DFT results

| formula | space group | case | method | theoretical max. energy gap near E<sub>F</sub> [eV] | theoretical HOMO-LUMO gap [eV] |
|---|---|---|---|---|---|
| Ca<sub>3</sub>F<sub>2</sub>Sn | Cmcm | Cd<sub>Ca</sub> (4-fold site), 1/12 substitution | r2SCAN | 0.630 | 0.630 |
| W2CrTeO12 | P1 | - | r2SCAN | 2.029 | 2.029 |
| GaAl7N8 | Amm2 | neutral Ga vacancy, 64-atom cell | TASK | 4.720 | 0.000 |
| RhScZn<sub>4</sub> | F-43m | - | DD-r2SCANH | 0.570 | 0.570 |